Calculated properties

Ba₂In(OH)₇ (space group C2/c) by r2SCAN meta-GGA → electron DOS mass mde 0.44 m_0, effective density of states for electrons at T = 300 K 7.3e+18 per cm³, energy separation to the next conduction band 1.56 eV, effective mass of a hole (m*h) 9.5 m_0, hole DOS mass mdh 11 m_0, hole effective density of states (Nv) at 300 K 9.4e+20 per cm³
C₂₁H₁₄ClNO (space group P1̄) by r2SCAN+rVV10 → energy separation between the two highest valence bands 0.01 eV